[r²SCAN] Ga6AlInN8 in #8: electron effective mass = 0.18 m_e
[PBEsol] PtPd3Si3Ge in #9: volume = 15.0 Å³/atom